Simulation summary

When the ligand transfer F* + SnCl4 → Cl* + SnFCl3, which hands Cl to a top Si atom (originally bonded to 3 O and 1 F) on amorphous SiO2 with 4.1 F per nm² (1.45 nm² cell) is calculated with ωB97M-V//r2SCAN+rVV10 (remark: r2SCAN+rVV10 missed its lab check on barriers; one patch of a glass that a learned potential made; the surface is metastable, as it has a lower form), the forward activation barrier starting from the adsorbed reactant is 1.65 eV, the ΔE$_{TS}$ (relative to the separated reactants) is 1.01 eV, the backward barrier from the adsorbed product state is 0.50 eV and the E$_{a}$,overall (largest rise from any state to a later one, incl. desorption) is 1.65 eV. When a substitutional Nb impurity at the Hf site complexed with a N interstitial (Nb$_\text{Hf}$–N$_\text{i}$) in monoclinic hafnium dioxide (#14) (charge +1, spin 1/2, about C1 symmetry, nucleus: O with 3 Hf at 2.05 to 2.08 Å and 1 O at 2.36 Å, 3.17 Å from the atom with the most spin) is calculated with r2SCAN on HSE06 geometries (remark: this charge is never the stable one), the ¹⁷O NQCC is -1.08 MHz and the Voronoi spin population of the atom is 0.039 electrons.